1. bare (111)-oriented Ir, band of the antisymmetric C-H stretch of CH2 bonded to C and Ir (one mode per cell) at the reacting site after the step ZnEt2 → ZnEt* + Et*, lateral cell size 1.0 nm²: rev-vdW-DF2 (remark: not checked against measurements; the product may have lower forms) infrared intensity per cell for polarization perpendicular to the surface 0.0 km/mol
2. tetragonal strontium titanate in I4/mcm, (V_Ti + H_i) complex, net charge -3, C1 with pseudo-Cs symmetry: HSE06 at r2SCAN's lattice (remark: the perfect host has unstable modes in r2SCAN) hydrogen–oxygen bond distance in the defect center 0.968 Å, H···A distance (A = nearest acceptor faced by the defect H, here O) 2.174 Å
3. ruthenium in P63/mmc, Rh in solid solution: optB86b-vdW on r2SCAN geometries (remark: the same calculation in r2SCAN missed its lab check on differences between solutes) activation energy for vacancy-mediated diffusion at equilibrium, referenced to the most stable site 5.12 eV
4. single Co adatom on the Cu_0.75Ge_0.25 top layer of Cu(100): r2SCAN+rVV10 (remark: the adatom is metastable, as it's lower once it enters or rearranges the surface; the added element's arrangement is assumed) energy change on exchange with a surface atom -0.582 eV
5. amorphous ternary oxide containing gallium and zinc in a mole ratio of 1 to 2, O atom (bonded to 4 Zn at 1.94 to 2.04 Å), no defects, quench #4: r2SCAN with semicore states (remark: such values missed their lab check; a learned potential made the glass) C_Q(¹⁷O) -1.49 MHz
6. hafnium oxide in Pca21, (Si_Hf + Zr_Hf) complex, charge +1, spin 1/2, about C1 symmetry, nucleus: O with 1 Si at 1.87 Å and 2 Hf at 2.10 to 2.23 Å, 2.22 Å from the atom with the most spin: PBEsol on HSE06 geometries (remark: the electron may be partly the host's own) a_iso(¹⁷O) -37.3 MHz, A_dip(¹⁷O) (A∥ = A_iso + 2A_dip) -47.1 MHz, electric quadrupole interaction constant eQV_zz/h of O-17 -3.47 MHz, Voronoi spin population of the atom 0.296 electrons
7. amorphous WO3, one Ar atom: PBE0-D3(BJ) on r2SCAN+rVV10 geometries (remark: not checked against measurements; a learned potential made the glass; its cells are open ones, with large voids; in some cells one of the path's saddles is unconfirmed, so the barrier may be too low, or counted from a lower form of the glass, or a lower path may be missing, or the top is approximate, as no saddle converged) diffusion energy barrier ΔE_diff (top of the easiest pathway through the glass, with the lowest-energy site as zero), median value for 3 cells 0.17 eV
8. CdF2 (111) surface, reaction CdCl* + F* + HCl(g) → CdCl2* + HF(g) at a top Cd atom (originally bonded to 7 F), lateral cell area of 1.50 nm²: rev-vdW-DF2//r2SCAN+rVV10 (remark: not checked against measurements) reaction energy of the ligand uptake step -0.69 eV
9. 3-atom aluminum cluster adsorbed on the α-cristobalite SiO2(101) surface bearing 2.4 trimethylsiloxy and 2.4 OH groups per nm², not reacted with the substrate: r2SCAN+rVV10 (remark: this method missed its lab check; may include a change of the surface itself; an atom lies within the surface; rests on an intact structure that is metastable against reacting with the surface; the flat form isn't level) heaped or upright minus flat-lying energy difference -0.36 eV
10. N substituting for O near the SiO2/Al0.25Ga0.75N interfaces on both polar faces, interface 2 between Al0.25Ga0.75N (N face, (000-1)) and amorphous SiO2, 5.5 Å into the SiO2, 2 Si nearest neighbours: hybrid DFT (HSE06) (remark: one site in one model) M_tot (spin) for charge state +1 0.00 μ_B, N–O bond length, the shortest bond of the N atom, in charge state +1 1.427 Å, IAO charge on the nitrogen atom (q = +1) -0.69 e
11. α-alumina, (F_O + Y_Al) complex, most favourable atomic arrangement for each defect charge: DD-r2SCAN (remark: not checked against measurements) trace of the relaxation volume tensor for q = +1, E_F at the VBM 13.9 Å³, relaxation volume in charge state +1 with the Fermi level at the conduction band minimum 21.9 Å³, change in formation energy per unit tensile biaxial strain in the (001) plane for charge state +1 with the Fermi level at the valence band maximum -405 meV/%, strain sensitivity of the defect formation energy under [100] uniaxial tensile stress, signed minimum over orientations (q = +1, Fermi level at VBM) -159 meV/%, maximum strain derivative of the defect formation energy over orientations, uniaxial tension along [100], charge state +1, Fermi level at the VBM -126 meV/%
12. bare GaN(10-10), ordered monolayer of the phosphonic acid C7H9O3P (R-PO(OH)2 → RPO3H* + H*, R = benzyl, H* on a surface anion), 2.43 molecules per nm², 2 per cell: rev-vdW-DF2 (remark: this kind of calculation missed its lab check; such tilts were far too large; protons moved, so the layer isn't quite the equation's product) mean polar angle of the tail axes w.r.t. the surface normal 86.5 deg
13. amorphous Al2O3 capped with amorphous HfO2, O atom (bonded to 3 Al at 1.77 to 1.81 Å; 2.0 Å from the defect's centre; 3.0 Å into the amorphous Al2O3 from the interface) at an O vacancy (charge +2; 4.2 Å into the amorphous Al2O3 from the interface) in a stack: PBEsol ΔSCF on HSE06 geometries (remark: atoms' shifts narrowly missed their lab check; one small model of the interface; includes a wider rearrangement of the stack) O 1s CLS vs. the same atom with the defect absent 1.34 eV, initial-state O 1s binding energy shift relative to the same atom in the defect-free structure 1.40 eV, screening part of the defect-induced O 1s core-level shift (same atom, with vs. without the defect) -0.06 eV
14. gaseous Sc(MeCp)2, name: bis(methylcyclopentadienyl)scandium: binary-encounter-Bethe (BEB) theory on G0W0 levels//ωB97X-D3(BJ) (remark: not checked against measurements) total electron-impact ionization cross section at 50 eV 34.2 Å², total electron-impact ionization cross section at 70 eV 35.6 Å², total electron-impact ionization cross section at 100 eV 34.2 Å², total electron-impact ionization cross section at 200 eV 26.7 Å², total electron-impact ionization cross section at 500 eV 15.5 Å², total electron-impact ionization cross section at 1000 eV 9.37 Å²
15. gallium antimonide-I, (V_Ga + V_Sb) complex, most favourable atomic arrangement for each defect charge: hybrid DFT (HSE06) (remark: not checked against measurements) defect relaxation volume for q = 0 0.5 Å³, slope of the defect formation energy versus biaxial strain in the (001) plane (tensile positive) for charge state 0 -2 meV/%, rate of change of the formation energy with uniaxial-stress tensile strain along [110], q = 0, lowest value over orientations -13 meV/%, dE_f/dε for uniaxial stress ∥ [110] (ε > 0 in tension, q = 0, max. over orientations) 12 meV/%
16. the gas-phase dissociation MgCp(CF3) → Mg(CF3) + Cp: PBE0-D3(BJ)//ωB97X-D3(BJ) (remark: not checked against measurements) 0 K bond dissociation energy 3.50 eV
17. the reaction Si2Cl6* → SiCl2SiCl3* + Cl* on Si-terminated NiSi2(111) precovered with 5.2 CH2CHCH2 per nm², 1.15 nm² cell: rev-vdW-DF2 (remark: this method missed its lab check on clean surfaces' barriers; the surface itself rearranges; the layer has a lower arrangement that the search missed; the search may have missed a lower arrangement of the layer; the barrier may be too low, as DFT didn't follow the whole path) E_a from the adsorbed reactant 2.09 eV
18. W on Ga's site near the interface of amorphous Al2O3 on β-Ga2O3(-201), site 2.3 Å deep in the β-Ga2O3 layer from interface 1: TASK (remark: one site in one model; shallow levels aren't counted) favoured charge state q at E_F = E_VBM of β-Ga2O3 3 e, lowest-formation-energy charge state, E_F at CBM of β-Ga2O3 0.00 e
19. HZO in Pc, (F_O + La_Hf) complex, polar orthorhombic phase, Hf and Zr in alternate (001) planes, charge -1, spin 1/2, on the O site with 1 Hf and 2 Zr at a mean 2.11 Å, about C1 symmetry, nucleus: La with 7 O at 2.21 to 2.82 Å and 1 F at 2.44 Å, part of the defect, 3.83 Å from the atom with the most spin: DD-PBE0 on HSE06 geometries (remark: hardly checked against measurements for such a metal; the isotropic part lacks core polarization) A_iso(¹³⁹La) -0.27 MHz, anisotropic ¹³⁹La hyperfine coupling constant b (A∥ = a + 2b) 0.44 MHz
20. cubic ZnS (F-43m) doped with Cl on 3.12% of the S sites (8.0×10²⁰ cm⁻³), neutral dopants in a periodic supercell, undoped r2SCAN lattice parameters, without SOC: TASK on r2SCAN geometries (remark: not checked against measurements) impurity potential seen by electrons 1.17 eV from E_C at a crystal momentum transfer of 0.58 Å⁻¹ (rms matrix element × V_cell) 36 eV Å³
21. molybdenite (molybdenum disulfide) in P63/mmc, (N_S + Se_S) complex, 2H polytype, experimental lattice parameters, 0 charge state, C1-symmetric: RPBE mean separation of the defect's nitrogen atom from 3 neighbouring molybdenum atoms 2.015 Å
22. free-standing brookite TiO2(001) slab with 6 cation layers, 9.2 × 5.4 × 5.1 Å cell setting, each surface with 1 × (2 N in place of 3 O) per 50 Å² cell: PBEsol on r2SCAN+rVV10 geometries (remark: not checked against measurements; these methods wrongly put other TiO2 phases below rutile) energy relative to bulk rutile (P42/mnm) and free NH3 and H2O at 0 K 557.9 meV per cation, bulk energy of the corresponding polymorph with respect to rutile (P42/mnm) -41.9 meV per cation
23. amorphous InGaZnO4 (a-InGaZnO4), O atom (bonded to 1 In and 2 Ga; 2.58 Å from the defect) at interstitial H (charge +1; as a hydroxyl; nearest metals Zn at 2.6 Å, In at 2.6 Å, Ga at 2.6 Å, In at 2.7 Å and Zn at 2.8 Å): LAK on r2SCAN geometries (remark: such values missed their lab check; a learned potential made the glass; includes a lasting rearrangement of the glass) C_Q(¹⁷O) 4.81 MHz
24. the reaction MoO2Cl2* → MoO2Cl* + Cl* on Mo(321) precovered with 7.2 CH3 per nm², 1.11 nm² cell: rev-vdW-DF2 (remark: this method missed its lab check on clean surfaces' barriers; the layer rearranges into a higher form than its reference, and a lower one may exist; the barrier may be too high, as the path starts above the reactants' lowest state; the search may have missed a lower arrangement of the layer; no saddle was found on the path) proposed-path barrier height above the adsorbed initial state 0.50 eV
25. In2O3(111) (bixbyite), fluorinated with 10.1 F atoms per nm², etch step *InF3 + *O + HF(g) + HF(g) → *InF3-F + *O-H + HF(g) (HF splitting its H-F bond over InF3 and O, with a second HF as the proton's relay), at a site with one In that starts bonded to O at 2.09, O at 2.17, O at 2.29, F at 2.11, F at 2.16 and F at 2.24 Å, 1.78 nm² cell: r2SCAN+rVV10 (remark: a surface atom is also pulled from its site; one edge is a state of the slab's back; the surface has many forms, and lower ones may exist) slab HOMO energy vs. vacuum after reaction, with any gas-phase product removed -7.59 eV, E_LUMO − E_vac of the slab (after the step, any gaseous product desorbed) -6.04 eV
26. C at an interstitial site near the interface between (1-100)-oriented 4H-SiC and its SiO2 overlayer, a-SiO2, distance to interface 2 = 1.0 Å, q = +2: bonds to 1 C + 3 Si, q = -2: bonds to 1 C + 2 Si: DFT (r2SCAN) (remark: one site in one model; one charge is only metastable; not converged with the cell's size; its depth differs with its charge; the same calculation in HSE06 missed its lab check) (-1/-2) charge transition level above the VBM of 4H-SiC 3.20 eV
27. SiBrI3 on the Si-terminated C49-TiSi2(021) surface (a < c < b): optB88-vdW//rev-vdW-DF2 (remark: the same calculation in rev-vdW-DF2 missed its lab check; some starts fell apart, so it may be short-lived) binding energy to the surface (negative if bound) -0.74 eV, ΔE_f [HBr(g)/SiH4(g)/HI(g)/H2(g) reference] -3.56 eV
28. bismuth in R-3m, (11-20) cleavage, A7-type, interlayer spacing of 2.27 Å at the cleavage plane: DFT (r2SCAN) (remark: not checked against measurements) unrelaxed cleavage energy (total for both faces) 1.31 J m⁻², ideal cleavage strength (rigid separation) 7.92 GPa, opening displacement at peak traction 0.72 Å, rigid W_sep per broken bond 0.66 eV
29. Si3H8* ⟶ SiH3SiH2* + SiH3* on Co/Si-terminated CoSi(100) with a CO areal density of 3.4 per nm², simulation cell of 1.17 nm² in the surface plane: rev-vdW-DF2 (remark: this method missed its lab check on clean surfaces' barriers; it may split as it lands; the barrier may be too low, as DFT didn't follow the whole path) E_a from the adsorbed reactant 0.57 eV
30. amorphous In-Zn oxide (In:Zn = 2:1), O atom (bonded to 3 In and 1 Zn at 2.09 to 2.47 Å), defect-free, quenched sample 3: r2SCAN with semicore states (remark: such values missed their lab check; a learned potential made the glass) C_Q(¹⁷O) 2.02 MHz
31. the gas-phase dissociation NbF4Cl → NbF4 + Cl: CCSD(T)//ωB97X-D3(BJ) (remark: not checked against measurements) 0 K bond dissociation energy 3.61 eV
32. Si vacancy with added H near the interface of Si3N4 on Si(001), z = 3.8 Å into Si, with z = 0 at interface 1: hybrid DFT (HSE06) (remark: one site in one model; the defect moves or rebonds away from this site; includes a wider rearrangement of the stack; its rebonding leaves an atom further out short of a bond; a broken-symmetry spin state; not checked against measurements) E_b(H) at constant q = -1 (vs. free H atom, E_b > 0 means bound) 2.24 eV